Computed values

According to HSE06 (our DFT code, unrelaxed, k points: 2), the P dopant occupying Si site 3 in plane 1 of an amorphous Co0.50Si0.50 contact to Si (4 Co and 2 Si nearest neighbors, sample 1) has a segregation energy with respect to a bulk site of -0.8 eV and an electron injection barrier shift of -0.02 eV.
At the PET-MAD (a learned potential) level, a Σ19(116) grain boundary in Mo, second form shows a specific grain-boundary energy of 2.072 J/m^2 and an excess volume of 0.0662 angstrom.
At the LDA (SIESTA, on a learned potential's structure, single-ζ) level, the Σ17(530) Cu GB with O_i at site 3 shows a specific grain boundary resistance of 0.479 fΩ m².
At the r²SCAN (VASP, relaxed, force limit: 0.01, k points: 4, spin orbit: False) level, a substitutional antimony impurity at the Si0.5Ge0.5/amorphous Ti0.33(Si,Ge)0.67 junction (sample 4, atomic plane 3, germanium site 4, adjacent to 1 titanium, 1 germanium and 3 silicon atoms) shows a segregation energy with respect to a bulk site of -0.33 eV, an electron injection barrier shift of -0.349 eV and a dopant-induced volume change of 6.09 Å^3.
According to r²SCAN (our DFT code, on a learned potential's structure, mesh ang: 28, transmission mesh ang: 130), a Σ5(210) Ir GB with B_i at site 1 has a specific grain boundary resistance of 0.5 fΩ m².
At the PET-MAD (a learned potential) level, a Σ19(331) grain boundary in Rh with N in hole 1 shows a segregation energy normalized by the number of defects of -0.72 eV, a specific grain-boundary energy of 0.48 J/m^2 and an excess volume of 0.575 angstrom.
At the DFT (r2SCAN) level, the Σ19(331) Cu GB with V_Cu (tight site, supercell ×2) shows an excess volume of 0.317 angstrom and a specific grain boundary resistance of 0.261 fΩ m².
According to r²SCAN (VASP, four layers), oxygen on Ag(111) has an E_ad of O at 1/4 ML coverage of -0.45 eV and a ν(O–surface) at 1/4 ML coverage of 394 cm^-1.
At the r²SCAN (our DFT code, on a learned potential's structure, cutoff ev: 700, mesh ang: 32) level, a (10-11) grain boundary in Ru with O in hole 2 shows a segregation energy normalized by the number of defects of -1.42 eV and a specific grain-boundary energy of -1.12 J/m^2.
At the DFT (r2SCAN) level, a Σ9(221) grain boundary in Rh with Si in hole 2 and B for its roomy atom and Si for its tight atom shows an excess volume of 1.49 angstrom and a specific grain boundary resistance of 0.762 fΩ m².
At the HSE06 + SOC level, arsenic incorporated in the film on the silicon site surrounded by 5 titanium and 2 silicon atoms (site 11) in sample 6 of silicon contacted with amorphous Ti0.50Si0.50 shows a segregation energy with respect to a bulk site of -0.29 eV and an electron injection barrier shift of -0.009 eV.
At the DFT (r2SCAN) level, the phosphorus impurity occupying silicon site 6 in plane 4, surrounded by 4 Si, at an amorphous Ti0.50Si0.50 contact on silicon (wide sample 5) shows a dopant-induced volume change of -2.28 Å^3, an energy retained once the dopant has been removed of 0.0034 eV and an abs(ΔV) remaining after removal of the dopant of 0.25 Å^3.
According to HSE06 (CP2K, on relaxed structures), O hopping along Si³⁺-AlH(for O)-Ge(for Si³⁺) at a Si(110)/SiO2 interface, model D (across 22: Si-O-Si 145°) has a reaction energy of the hop of 1.62 eV.
According to r²SCAN (VASP, four layers), the O/Au(111) adsorption system has an E_ad of O at 1/4 ML coverage of -0.14 eV and a change in surface work function upon adsorption of 1/4 ML of 0.60 eV.
At the a tunnelling model on HSE06 + SOC level, the Sb dopant occupying Si site 1 in plane 1 of an amorphous Ni0.50Si0.50 contact to Si (1 Ni and 3 Si nearest neighbors, sample 4) shows a log₁₀[ρ_c/(Ω cm²)] of -8.84.
At the HSE06 (our DFT code, free layers: 2, k points: 12, layers: 4) level, O on Re–Ir–Re(0001) under +6% strain shows an adsorption energy of oxygen on increasing the coverage from 1/2 to 1 ML of -3.41 eV.